First-principles data

DD-PBE0 on HSE06 geometries gives the point defect Rhᵢ in sapphire (Al₂O₃) (charge +1, spin 1, about S6 symmetry, nucleus: Al with 6 O at 1.83 to 2.06 Å, 2.84 Å from the atom with the most spin, mean of 6 alike) (remark: the isotropic part lacks core polarization) a ²⁷Al isotropic hyperfine coupling constant of -1.64 MHz and a ²⁷Al anisotropic hyperfine constant b (A∥ = a + 2b) of 0.68 MHz. r2SCAN meta-GGA gives Mn substituting for Ni at the Σ5 (210)[001] symmetric tilt grain boundary in fluorite NiSi2 (most stable site, one solute atom per 1.30 nm²) a r_min(Mn–Si) measured from the solute of 2.31 Å, an atoms-in-molecules (AIM) charge of the Mn solute atom of -0.04 e, an on-site moment of the Mn solute by Hirshfeld population analysis of 0.00 Bohr magnetons and a site volume of the Mn solute from Voronoi tessellation of 12.2 Å3. RPBE ΔSCF on r2SCAN+rVV10 geometries predicts that a C atom (bonded to 2 H, N and C; one of 4 alike) of intact adsorbed Hf(NEtMe)4 on clean, distorted cubic TaN(100) surface (coverage 0.65 per nm²) (remark: its lab check passed, but had no case like this; the thin slab distorts; the surface is metastable, as it has a lower form; the slab is probably too thin, so it may be 0.4 eV off; the hole is probably overscreened in this small cell) has a BE(C 1s) relative to the Fermi edge with single-line experimental calibration of 286.52 eV. HSE06 on r2SCAN geometries gives a Ga atom (bonded to 4 O; 3.73 Å from the defect) at interstitial H (charge +1; as a hydroxyl; nearest metals Zn at 2.4 Å, In at 2.6 Å, In at 2.7 Å, In at 2.8 Å and In at 3.4 Å) in amorphous indium gallium zinc oxide with an atomic ratio of In:Ga:Zn = 3:1:1 (remark: such values missed their lab check; a learned potential made the glass) a ⁷¹Ga quadrupolar coupling constant C_Q of -17.7 MHz. rev-vdW-DF2 predicts that the sublimation 1/2 Hf2(acac)2(OiPr)6(s) → HfC14H28O5(g) (molecular crystal, space group P-1, 1 formula unit per primitive cell, hypothetical packing copied from the Zr analogue) (remark: this method missed its lab check on differences between like compounds; probably too high, as the crystal has no thermal expansion or disorder) has a ΔS_sub(298 K, 1 bar) of 307 J/(mol K). r2SCAN + one-dimensional multiphonon theory with HSE06 coupling predicts that S_O-Va_O in monoclinic HfO₂ [P2₁/c, #14] (on the O site with 3 Hf neighbours at a mean 2.08 Å and the O site with 3 Hf neighbours at a mean 2.08 Å, net spin 1 μB at charge +3 and 0 μB at charge +2, in a metastable form at charge +3) (remark: it has rearranged away from the named sites; one charge is never the lowest (negative U); the host also self-traps holes; other routes probably dominate; the repulsion is overstated; depends on where the coupling is taken; such values missed their lab check badly, and real capture can be far faster) has a direct nonradiative multiphonon hole capture cross section at room temperature, initial charge state +2 of 1.6e-24 cm². r2SCAN meta-GGA predicts that GaAlAs2 (P-4m2) with Te on 3.12% of the As sites (6.8×10²⁰ cm⁻³) (ordered alloy, periodic array of neutral dopants, at the undoped r2SCAN lattice, no spin-orbit coupling) (remark: the same calculation in HSE06 missed its lab check) has a calculated Eg(doped) − Eg(undoped), taken between host-like band edges of 0.009 eV. r2SCAN molecular dynamics gives the recoil ejection of Ru from the surface of initially bare Ru(0001), then modified (added O: 4.0 per nm²) (kick along the outward normal to the Ru atom, which has 9 Ru-Ru and 1 Ru-O bonds to the surface and lies 1.13 Å below the highest atom, 0.76 nm² cell at 0 K) (remark: this method missed its lab check on differences between elements' cohesive energies; it probably has to squeeze past another atom; from the kinematics of one elastic head-on hit from behind, so not a sputtering threshold) a binary-collision lower limit on the He ion energy needed for the threshold recoil of 63.9 eV, a binary-collision lower limit on the Ne ion energy needed for the threshold recoil of 16.9 eV, a binary-collision lower limit on the Ar ion energy needed for the threshold recoil of 11.5 eV, a binary-collision lower limit on the Kr ion energy needed for the threshold recoil of 9.44 eV, a binary-collision lower limit on the Xe ion energy needed for the threshold recoil of 9.52 eV and an electron energy Ee required to produce the threshold recoil in a head-on elastic collision of 327 keV. HSE06-D3(BJ)//r2SCAN+rVV10 with a ωB97M-V cluster correction gives the etch step (*O)3SiF + HF(g) + H2O(g) → (*O)2SiF2 + *OH + H2O(g) (HF breaking the Si-O back bond, with H2O as the proton's relay) on amorphous SiO2 with 4.1 F per nm² (at the Si that starts bonded to F at 1.56, O at 1.61, O at 1.62 and O at 1.64 Å, whose 1.64 Å bond breaks, 1.45 nm² cell) (remark: not checked against measurements; one patch of a glass that a learned potential made; one site of one small amorphous model; the surface is metastable, as it has a lower form) an E_coads (both molecules before reaction, negative when bound) of -0.94 eV, an E_rxn (non-interacting products minus non-interacting reactants) of -1.19 eV, an energy change on forming the adsorbed products from the separated reactants of -1.75 eV and a desorption energy of the gas-phase product of 0.56 eV. r2SCAN on HSE06 geometries predicts that the point defect Tc_Ti in antiferrodistortive SrTiO₃ (charge 0, spin 3/2, about C1 symmetry, nucleus: O with 2 Ti at 1.90 to 2.01 Å and 2 Sr at 2.67 to 2.70 Å, 4.3 Å from the atom with the most spin, mean of 4 alike) (remark: some of the distortion may be the host's own) has an e²qQ/h for ¹⁷O of -0.86 MHz and a Voronoi spin population of the atom of 0.005 electrons. rev-vdW-DF2 gives an ordered monolayer of the carboxylic acid C12H22O2 (R-COOH → RCOO* + ½ H2, R = undec-10-enyl) on unfunctionalized NiAl(110) (4.33 molecules per nm², 1 per cell) (remark: this kind of calculation missed its lab check; such changes were mostly too negative) a ΔΦ of -1.48 eV. LDA on PBEsol geometries predicts that randomly distributed Mo_W substitutional defects in WC [P-6m2, #187] (2.9 per 100 lattice sites, or 6% of the W sites) has a N(EF) of 0.16 states/(eV atom). r2SCAN meta-GGA gives the point defect W_Al in AlN (net spin 4 μB at charge -1 and 5 μB at charge -2) (remark: such energies were too low in their lab check) a vertical optical transition energy for electron ionization at q = -2 of 1.31 eV and a vertical transition energy for radiative hole capture, initial charge state -2 of 3.60 eV. PBEsol on r2SCAN geometries predicts that Ca migration by the vacancy mechanism in Mo [Im-3m] (on Mo's site, paired with a vacancy of Mo) (remark: the same calculation in r2SCAN missed its lab check on differences between solutes) has an activation energy for diffusion including vacancy formation, thermal equilibrium vacancies of 3.99 eV and an activation energy for diffusion with a frozen-in vacancy concentration of 1.01 eV. DFT (PBEsol) gives Co diffusion along the coincidence interface of Ru(0001) with β-Si3N4(0001) (matched at 25:3 surface cells, rotated by 30°, Si3N4 strained by 2.6% and 2.6%) (remark: the same calculation in r2SCAN missed its lab check; an idealized interface) an energy difference between substitutional Co and the most stable state of Co there of 0.00 eV, a substitutional cobalt–ruthenium vacancy pair energy relative to the most stable cobalt state there of 1.21 eV and a ΔE of the Co interstitial or interstitialcy vs. the most stable Co configuration there of 1.60 eV. transition-state theory with Eckart tunneling on ωB97M-V//ωB97X-D3(BJ) predicts that the gas-phase reaction Ta(CH₃O)₄(OH) + H₂O → Ta(CH₃O)₃(OH)₂ + CH₃OH (remark: this method missed its lab check on rates; overstated, as the saddle lies below the reactants) has a common logarithm of the limiting high-pressure reaction probability per collision at 100 °C of -3.0, a common logarithm of the limiting high-pressure reaction probability per collision at 200 °C of -3.4, a common logarithm of the limiting high-pressure reaction probability per collision at 300 °C of -3.6 and a common logarithm of the limiting high-pressure reaction probability per collision at 400 °C of -3.7.